At the DFT-r2SCAN level, Mg17Al11Ge (space group Cm, #8) shows a formation enthalpy of -0.02 eV atom⁻¹.